Calculated properties

When Pb$_2$HfSnO$_6$ (P4/mmm, No. 123) is calculated with PBEsol (remark: doubtful), the hole effective mass (harmonic mean over directions) is 1.642 m_0.

When In4GaP5 (Imm2) is calculated with PBEsol, the first-shell In bond distance (max.) is 2.550 Å.

We ran PBE on ordered Sn$_{0.5}$Si$_{1.5}$GeC (P3m1, No. 156) (remark: doubtful: it includes the strain energy of another functional's geometry) and found that its formation energy from the elements is 0.19 eV atom⁻¹.

We ran MACE-MPA-0 (machine-learned potential) on GeSi4C4Sn (Imm2) (-1% biaxial strain in the (001) plane) and found that its E$_{strained}$ − E$_{unstrained}$ is 1.832 meV/atom and its mean in-plane normal stress in the tension-positive convention is -2.278 GPa.